DFT results

Compound	Symmetry	System	Method	Remark	Result
NbIr2	I41/amd	(001) surface, 12.0 Å film	N12	-	work function 4.54 eV
VCrRh10 intermetallic	Cm	-	SevenNet-0 (machine-learned potential)	-	volume 14.0 Å³/atom
C2Cr3N2Ni3	Cm	-	SevenNet-0 (machine-learned potential)	-	formation energy -0.12 eV/atom
C2SiTi	P3m1	B atom occupying a Si lattice site (BSi), 1 in 9	DFT-LDA	-	computed widest gap near the Fermi level 0.877 eV; computed gap between filled and empty levels 0.000 eV
Ag2CuInSe4	I-42m	(100) surface, 10.7 Å film	r²SCAN	-	mean distance to the nearest neighbour 2.440 Å; distance between the film's outermost nuclei 9.895 Å; shortest distance between two atoms 2.366 Å
Y2Fe3Si (yttrium iron silicide)	P63/mmc	(10-10) facet, 8.8 Å film	HSE	-	magnetic moment 1.21 μB/atom
AlGa3NP3	Pmm2	-	r²SCAN	-	lattice constant a 3.703 Å; lattice constant b 3.708 Å; lattice constant c 10.37 Å
BaTiPt	P4/nmm	-	GGA-PBEsol	-	density of states within about 0.4 eV of the Fermi level 1.081 states/eV per atom
Ni8Sb (nickel antimonide)	I4/mmm	(110) facet, 10.6 Å film	GAM	-	magnetic moment 0.32 μB/atom
Hf2TiTe6 (hafnium titanium telluride)	R-3	freestanding sheet, 2 layers	HISS	-	computed band gap 0.00 eV
Ga6PAs2Sb3	Cm	neutral Ga vacancy (next to 2 As and 2 Sb), 36-atom cell	r2SCAN50	-	net spin moment of the cell 1 μB; largest spin moment on one atom 0.243 μB
RbCl3 (rubidium chloride)	P-1	(100) facet, 11.0 Å film	HSE	-	surface energy 0.06 J/m2
I7Ta3Te	P63mc	freestanding sheet, 1 layer	r2SCAN+D3(BJ)+SOC	-	computed smallest direct gap 0.828 eV
Ga4Al3As7 (gallium aluminum arsenide)	R3	neutral vacant Ga site (VGa) (site 1 of 2), 56-atom cell, from the pure elements	DFT-LDA	doubtful: it includes the strain energy of another functional's geometry	formation energy 3.73 eV
ordered Sc0.375In0.25Al0.375N	P3m1	Lu atom occupying a Sc lattice site (LuSc) (site 2 of 3), 8.33% Lu	HSE	-	computed widest gap near the Fermi level 2.497 eV; computed gap between filled and empty levels 2.497 eV
Fe4Ir intermetallic	-	(110) surface slab, about 9 Å thick ({310} on the underlying cubic axes)	GAM	-	work function 3.68 eV